Simulation summary

CoU (space group I2_13, cubic) | HISS | calculated VBM–CBM gap 0.4 eV